According to vdW-DF2, tetragonal Au₂AgIn₂Sn (P-4m2, No. 115) has a density of states within about 0.4 eV of the Fermi level of 0.353 states/eV per atom.